- cubic molybdenum gallium germanide Mo6GaGe (Pm-3, #200): r²SCAN states at the Fermi level 0.50 per eV per atom